Simulation summary

Task: estimate the scalar-relativistic r2SCAN result for the Cd + Cd system (two neutral atoms in free space) (lowest electronic state found).
Answer: HOMO level at 1.4 Å separation -4.14 eV, HOMO level at 1.5 Å separation -3.89 eV, HOMO level at 1.6 Å separation -4.00 eV, HOMO level at 1.8 Å separation -4.17 eV, HOMO level at 2 Å separation -4.31 eV and HOMO level at 2.2 Å separation -4.44 eV

Task: estimate the B2GP-PLYP-D3(BJ)//ωB97X-D3(BJ) result for the gas-phase ion-pair formation e⁻ + Ru(EtCp)Et(CO) → Ru(EtCp)(CO)⁺ + C2H5⁻ + e⁻ (remark: not checked against measurements).
Answer: thermodynamic threshold energy at 0 K 9.67 eV

Task: estimate the r2SCAN-D4//ωB97X-D3(BJ) result for the gas-phase dissociation GeCl2(OEt) → GeCl(OEt) + Cl (remark: not checked against measurements).
Answer: energy required to break the bond at T = 0 K 2.06 eV

Task: estimate the PBE0-D3(BJ) result for gaseous WCl5(NH3).
Answer: r_min(W–Cl), centre to ligand 2.243 Å, d_max(W-Cl), center to ligand 2.319 Å, d(W-N), centre to ligand 2.258 Å, IAO atomic charge at the W center 1.29 e and QTAIM atomic charge q(W) at the central atom 2.38 e

Task: estimate the binary-encounter-Bethe (BEB) theory on Hartree-Fock orbitals with an ωB97M-V threshold result for gaseous HfS2 (name: hafnium disulfide) (remark: not checked against measurements; Hartree-Fock's electronic state may differ from DFT's).
Answer: 10 eV total electron ionisation (EI) cross-section 0.481 Å², 12 eV total electron ionisation (EI) cross-section 2.40 Å², 15 eV total electron ionisation (EI) cross-section 5.31 Å², 20 eV total electron ionisation (EI) cross-section 8.69 Å², 30 eV total electron ionisation (EI) cross-section 12.2 Å² and 50 eV total electron ionisation (EI) cross-section 13.9 Å²

Task: estimate the r2SCAN+rVV10 result for a short-circuited Ru(0001)/Hf0.5Zr0.5O2(111)/Ru(0001) capacitor with a polar Pca2_1 film (6 cation planes thick, ordered alloy, hcp Ru strained to fit the film, abrupt single-domain model, polarization counted from cubic fluorite, polarized from bottom to top, with one O vacancy just above cation plane 5 from the bottom (by its place in the cubic fluorite), on a site that is threefold in the bulk, one per 45 Å², neutral cell, planes counted from the interface that the polarization points away from) (remark: not checked against measurements).
Answer: LDOS at E_F (cation plane 1) 0.092 per eV per cation, LDOS at E_F (cation plane 2) 0.0055 per eV per cation, LDOS at E_F (cation plane 3) 0.00032 per eV per cation, LDOS at E_F (cation plane 4) 0.00036 per eV per cation, LDOS at E_F (cation plane 5) 0.0084 per eV per cation and LDOS at E_F (cation plane 6) 0.14 per eV per cation

Task: estimate the r2SCAN+rVV10//rev-vdW-DF2 result for Ni(iPr-amd)2 adsorbed on Ni/Si-terminated NiSi(111) precovered with 2.6 H per nm² (1.54 nm² cell, iPr-amd: N,N'-diisopropylacetamidinate) (remark: the same calculation in rev-vdW-DF2 missed its lab check on clean surfaces; the surface itself rearranges; the layer rearranges into a higher form than its reference, and a lower one may exist; it binds differently on the clean surface).
Answer: change in E_ads with respect to the pristine surface (positive = less strongly bound) 0.75 eV

Task: estimate the r2SCAN+rVV10 result for the reaction O-Hf(NEtMe)3* + NH2 → O-Hf(NEtMe)2(NMeCHMe)* + NH3 (hydrogen abstraction by a radical; following O-H* + Hf(NEtMe)4 → O-Hf(NEtMe)3* + HNEtMe; the grafted Hf is bonded to one O and one OH of the surface) on hydroxylated (101) surface of α-cristobalite SiO2, 4.9 OH nm⁻², all single silanols (1.63 nm² cell).
Answer: ZPE shift of the initial-state adsorption energy (before reaction) 0.04 eV and zero-point energy correction to the reaction energy from the separated reactants to the separated products 0.04 eV

Task: estimate the r2SCAN ΔSCF on HSE06 geometries result for an As atom (bonded to 2 Ga at 2.52 to 2.58 Å and 2 In at 2.59 to 2.63 Å; 2.0 Å into the In0.5Ga0.5As from the interface) in a stack of Al2O3 film on a cation-terminated (001) In0.5Ga0.5As substrate (remark: atoms' shifts narrowly missed their lab check; one small model of the interface; the alloy is an ordered stand-in).
Answer: core-level shift (CLS) of As 3d from its mean binding energy at interior sites of the In0.5Ga0.5As 0.15 eV

Task: estimate the r2SCAN on r2SCAN+rVV10 geometries result for a surface O atom (bonded to H, and to P of the adsorbate; donating an H bond to O; 2.2 Å above the adsorbate-free surface's top heavy atom) beside reacted PF5 (split into F4HOP (with OH from the slab, with no bond to the surface) and F (on Al)) on hydroxyl-terminated α-Al2O3(0001) at a bridging OH coverage of 15.3 nm⁻² (coverage 0.73 per nm²) (remark: other products may be lower).
Answer: Bader effective charge of oxygen in the ground state -1.44 e and O Bader charge (core-hole state, incl. hole charge) -0.84 e

Q: What does r2SCAN on HSE06 geometries give for substitutional B paired with an interstitial Cr atom in diamond cubic silicon (Fd-3m, No. 227) (charge +1, spin 2, about Cs symmetry, nucleus: Si with 4 Si at 2.35 to 2.45 Å and 1 Cr at 2.50 Å, 2.5 Å from the atom with the most spin)?
A: The net spin within the atom's Voronoi cell is 0.107 electrons.

Task: estimate the ωB97X-D3(BJ) result for gaseous WF5(OEt) (name: ethoxopentafluorotungsten).
Answer: Hirshfeld charge of the tungsten atom 0.93 e, minimum Hirshfeld charge on a single F atom -0.20 e, max. Hirshfeld charge on one F atom -0.19 e and net charge on the OC2H5 ligand from Hirshfeld population analysis 0.04 e

Task: estimate the a collision-limit estimate on ωB97M(2)//PBE0-D3(BJ) result for the gas-phase reaction AgCp → Ag + Cp (remark: not checked against measurements).
Answer: common logarithm of an upper bound on the high-pressure-limit rate constant in s⁻¹ at 200 °C -0.6, common logarithm of an upper bound on the high-pressure-limit rate constant in s⁻¹ at 300 °C 2.4 and common logarithm of an upper bound on the high-pressure-limit rate constant in s⁻¹ at 400 °C 4.4

Task: estimate the RPBE//rev-vdW-DF2 result for the elementary step CCHCHCO* → CCHCHC* + O* on O-covered Rh(111) with 6.0 preadsorbed O atoms per nm² (1.01 nm² cell) (remark: the layer rearranges into a higher form than its reference, and a lower one may exist).
Answer: E_TS − E_IS, with the adsorbed reactant as initial state 2.60 eV, reverse barrier height, E_b,rev, from products at infinite separation on the surface 1.57 eV and ΔE_TS relative to the clean surface (gas-phase reference for both) 1.60 eV

Q: What does DD-RSH-CAM give for W on the Ge site in GeSi3 (P-4m2, No. 115) (an ordered alloy)?
A: The d_min(W–Si), q = 0 is 2.43 Å, the W off-site displacement, q = 0 is 0.04 Å, the d_min(W–Si), q = -1 is 2.40 Å and the W off-site displacement, q = -1 is 0.05 Å.

Task: estimate the RPBE//rev-vdW-DF2 result for H2O* → OH* + H* on the Mo/Si-terminated (110) surface of tetragonal MoSi2 (remark: not checked against measurements).
Answer: Δ_rE for separately adsorbed species -0.19 eV

Q: What does LAK on r2SCAN geometries give for a Ga atom (bonded to 4 O; 3.69 Å from the defect) at interstitial H (charge +1; as a hydroxyl; nearest metals In at 2.6 Å, Zn at 2.6 Å, In at 2.6 Å, In at 2.6 Å and In at 2.7 Å) in amorphous In-Ga-Zn oxide (In:Ga:Zn = 5:1:3) (remark: such values missed their lab check; a learned potential made the glass)?
A: The ⁷¹Ga quadrupolar coupling constant C_Q is -14.9 MHz.

Q: What does LC-ωPBE-D3(BJ)/SMD//B3LYP-D4 give for the cleavage of the Si–O bond of the borosilicate glass model cluster SiF3-OB(OH)3⁻ by aqueous HF (3 further explicit waters, etchant at 1 mol/L, associative path) (remark: this method missed its lab check; in ωB97M-V/SMD it lies below a neighboring minimum, so is no barrier from that side)?
A: The ΔG_TS4 relative to the sum of the isolated reactants (H transfer, T = 25 °C) is -22.2 kJ/mol.

Q: What does PBE0-D3(BJ)//ωB97X-D3(BJ) give for an intermediate of the gas-phase ligand exchange Ni(acac)2 + BH3 → NiH(acac) + BH2OC(CH3)(CHC(CH3)(O)) (triplet, with both the old and the new bonds; acac: acetylacetonate) (remark: not checked against measurements; a ground state's spin is unsure)?
A: The enthalpy minus the summed enthalpies of the isolated reactants, all at 298 K is -105.4 kJ/mol.

Task: estimate the DD-r2SCAN result for Si on N's site in beta-Si3N4 (P63/m) (on the N site with 3 Si neighbours at a mean 1.74 Å, net spin 1 μB at charge 0 and 0 μB at charge -1, in a metastable form at charge 0) (remark: one charge is never the lowest (negative U); such values missed their lab check).
Answer: photoluminescence linewidth at 0 K for recombination of a conduction-band electron with the defect in charge state 0 0.52 eV and spectral width of the emission at T = 0 K (h⁺ capture, initial q = -1) 0.50 eV

Task: estimate the r2SCAN+rVV10 result for polar orthorhombic (Pca21) ZrO2 with Ge on 6.25% of the cation sites ((111) film at +2% biaxial strain, one quasi-random Zr30Ge2O64 cell, lowest unconstrained path found for polarization reversal in 32 formula units) (remark: the polar phase is strongly distorted).
Answer: volume per cation at the transition state 34.42 Å^3 and calculated E_gap (at the transition state) 4.39 eV

Task: estimate the transition-state theory on r2SCAN+rVV10 result for RuO4 adsorbed on a full inhibitor layer of thiophene (bound by thiophene → C4H4S*; 2.5 per nm²) on pristine Ru(0001) (1.57 nm² cell) (remark: not checked against measurements; with estimated vibrations).
Answer: Arrhenius activation energy for molecular desorption (250 °C) 2.98 eV, log10(ν_des / s⁻¹) for desorption of the intact molecule at 250 °C 17.7, log10 of the first-order rate constant for molecular desorption in s⁻¹ at 150 °C -17.8, log10 of the first-order rate constant for molecular desorption in s⁻¹ at 250 °C -11.0 and log10 of the first-order rate constant for molecular desorption in s⁻¹ at 350 °C -6.4

Task: estimate the r2SCAN+rVV10 result for the band of the bend of OH bonded to two Hf (mixed with the bend of OH bonded to three Hf; the 4th highest in wavenumber of 5 such; one mode per cell) at the reacting site after the step O-H* + HfCl4 → O-HfCl3* + HCl on hydroxylated monoclinic HfO2(001) slab carrying 7.6 bridging OH groups per square nanometer (1.1 nm² cell) (remark: not checked against measurements; the product may have lower forms; less sure, as it couples to atoms that were held).
Answer: IR band intensity per simulation cell (electric field along the surface normal) 5.1 km/mol

Q: What does rev-vdW-DF2 give for CH3F adsorbed on the Cu (111) facet (remark: this method missed its lab check on binding energies)?
A: The ΔG of adsorption at 200 °C and a pressure of 10 Pa, harmonic adsorbate model is 0.79 eV, the ΔG of adsorption at 300 °C and a pressure of 10 Pa, harmonic adsorbate model is 0.98 eV and the ΔG of adsorption at 400 °C and a pressure of 10 Pa, harmonic adsorbate model is 1.17 eV.